Computed values

one-shot HSE06 on r2SCAN+rVV10 orbitals and geometries run on unsupported (100) nanosheet comprising 5 cationic layers of t-ZrO2 (P42/nmc), Miller indices referred to a 3.6 × 3.6 × 5.2 Å cell, clean surface (remark: not checked against measurements; it may have no barrier to the lower form; only metastable) finished: surface energy σ (mean of both faces) = 1.5 J/m2, ΔE vs. bulk monoclinic (P21/c) = 809.9 meV per cation
HSE06 on r2SCAN+rVV10 geometries run on unsupported (110) thin film of fluorite-structured CeO2 (Fm-3m) with 8 cation layers, ε∥ = +2% (biaxial), no surface passivation (remark: not checked against measurements) finished: surface energy σ (mean of both faces, relative to the equally strained crystal) = 1.2 J/m2, energy relative to the bulk cubic (fluorite, Fm-3m) phase without strain = 441.1 meV per cation, energy of the equally strained crystal that it was cut from relative to the bulk cubic (fluorite, Fm-3m) phase without strain = 45.8 meV per cation, magnitude of the vacuum-level offset between the two faces = 0.00 eV
r2SCAN+rVV10 run on free-standing (100) slab of antipolar orthorhombic (Pbca) HfO2 with 5 cation layers, Miller indices referred to a 10.0 × 5.2 × 5.0 Å cell, clean surface (remark: not checked against measurements; it may have no barrier to the lower form; only metastable) finished: surface energy σ (mean of both faces) = 2.5 J/m2, ΔE vs. bulk monoclinic (P21/c) = 829.5 meV per cation, E_rel with respect to the lowest minimum located for this film = 161 meV per cation, magnitude of the vacuum-level offset between the two faces = 0.23 eV
RPBE on rescaled PBEsol geometries run on hexagonal Co in P63/mmc, #194, (10-10) facet, unreconstructed, terrace termination with the short first interlayer spacing (remark: not checked against measurements) finished: surface energy σ = 2.0 J/m2 [experimental value: Co (phase not stated): mean surface energy 1.95 J/m² (at melting point)]